First-principles data

- P at the coincidence interface of Mo(110) with N-terminated WC-type TaN(0001), most stable site, one solute atom per 1.05 nm², matched at 15:14 surface cells, rotated by 0.4°, TaN strained by 1.4% and -0.7%: r2SCAN (remark: an idealized interface, with no sites tried inside the TaN) solute-to-nearest-Mo distance for the P solute 2.57 angstrom, Bader charge of the phosphorus solute -1.06 e, Voronoi volume of the P solute 15.3 Å^3